[PET-OMat-S (machine-learned potential)] Hf2Ta2S5Se3 in P3m1, #156, neutral vacancy on the Se sublattice (site 1 of 3), 36-atom cell, chemical potentials of the pure elements (remark: doubtful: it includes the strain energy of another functional's geometry): energy of formation = 2.6 eV
[HSE06 hybrid DFT] Y2ScGa6(10-10) surface in P6/mmm, #191, 12.7 Å thick film (remark: doubtful: it includes the strain energy of another functional's geometry): surface energy per unit area = 1.1 J/m^2
[r2SCAN meta-GGA] Ir5Pd(10-10) surface in P-3m1, #164, 7.0 Å thick film: ⟨d_NN⟩ = 2.631 Å, film thickness (nucleus to nucleus) = 5.934 Å, minimum interatomic distance = 2.597 Å
[GGA-PBEsol] LaPdAs in Cmcm, #63 (remark: doubtful: the average over energy may be far from the value at the Fermi level itself, and can even change the other way): electronic DOS in a window of about ±0.4 eV centered on the Fermi energy = 0.494 states/eV per atom
[HSE06 hybrid DFT] ScSn3 in P6_3/mmc, #194 (remark: doubtful: it includes the strain energy of another functional's geometry): E_form = -0.2 eV/atom
[WC] Sc5SiSe4, film with its surfaces parallel to the (100) planes, ≈9-Å-thick layer, film plane {310} in the underlying cubic frame, outermost Se exchanged for Te: workfunction = 3.2 eV
[GGA-PBEsol] RuNi3Si2 in Pmc2_1, #26: E_form = -0.6 eV/atom
[rMS-RPBEl] V6Au(10-10) surface in R-3, #148, 16.1 Å thick film: calculated energy gap = 0.0 eV
[DD-r2SCANH] ZnN6 in C2, Mo substituting for Zn, 12.5% Mo (remark: doubtful: differences from other cells or methods may come from unequal k-meshes, smearings or other settings): highest spin moment of any atom = 1.418 μ_B
[r2SCAN meta-GGA] BaScSi in P4/nmm, #129, Pb atom occupying a Si lattice site, sublattice concentration 1/8: electronic DOS in a window of about ±0.4 eV centered on the Fermi energy = 0.797 states/eV per atom
[PET-OMAD-S (machine-learned potential)] Zr2Ti2C3N in R-3m, #166: cell volume per atom = 11 Å^3/atom
[LAK] BaSrCaAg3O6 in Cm: calculated energy gap = 0.0 eV
[r2SCAN+D4] MgZn3Se3Te in P3m1, #156, I atom occupying a Te lattice site, sublattice concentration 1/4: calculated largest E_g near the Fermi energy = 1.440 eV, calculated HOMO-LUMO gap = 0.000 eV
[r2SCAN meta-GGA] V3Ru in Cmcm, (001) surface, 4.2 Å film: surface energy per unit area = 3.0 J/m^2
[PBEsol+DMFT] CsMnBr3 in P63/mmc, (10-10) surface, 19.6 Å film (remark: not the ground state): max. long-lived d moment (PM state) = 4.868 μ_B, maximum short-time (τ = 0) d-shell moment = 4.881 μ_B
[PET-OMat-S (machine-learned potential)] Ag3Cu2(10-11) surface in R-3m, #166, 12.0 Å thick film: surface energy per unit area = 0.9 J/m^2